Calculated properties

DFT (PBEsol) predicts that a (311)-oriented surface of L12 TiIr3 (4.6 Å film) has an E_surf of 3.41 J m⁻².
r2SCAN meta-GGA predicts that tetragonal Pt6SnPb (P4/mmm, no. 123) has an average volume per atom of 16.8 Å3/atom.
r²SCAN+D3(BJ)-ATM gives monoclinic K2SrCd2O4 (C2/m, no. 12) an electron effective mass m* of 0.48 m0.
HSE06 hybrid DFT predicts that a (11-20)-oriented surface of rhombohedral RbCaCl3 (rubidium calcium chloride) (R3c, no. 161) (11.3 Å film) has a calculated smallest valence-to-conduction band gap at the same k-point of 6.097 eV.
MACE-MPA-0 (machine-learned potential) gives cubic NaTiIrSn (F-43m, no. 216) an average volume per atom of 16.9 Å3/atom.
MACE-MPA-0 (machine-learned potential) predicts that a (11-20)-oriented surface of rhombohedral MgSc2O (R3m, no. 160) (6.4 Å film) has an E_surf of 1.10 J m⁻².
TASK gives trigonal BaMnPtO6 (P312, no. 149) a calculated largest E_g near the Fermi energy of 1.344 eV and a calculated ε(lowest unoccupied) − ε(highest occupied) of 0.137 eV.
r2SCAN meta-GGA predicts that the (110) surface of CuPtSb (Cmce) (9.8 Å film) has an E_surf of 1.05 J m⁻².
HISS gives a (11-20)-oriented surface of rhombohedral GdCuO2 (R-3m, no. 166) (5.4 Å film) a conduction band minimum below the vacuum level of 1.36 eV.
PET-MAD-S 1.6 (machine-learned potential) gives orthorhombic Rb2NiAs2 (Cmcm, no. 63) an average volume per atom of 28.9 Å3/atom.
r2SCAN meta-GGA gives trigonal CsTlZn2Sb2 (P-3m1, no. 164) a calculated largest E_g near the Fermi energy of 0.697 eV and a calculated ε(lowest unoccupied) − ε(highest occupied) of 0.697 eV.
HSE06 hybrid DFT predicts that the point defect Mn_Pt in cubic Pt3In7 (Im-3m, no. 229) (1 in 12) (remark: doubtful) has a net spin magnetisation per cell of 4.101 μ_B.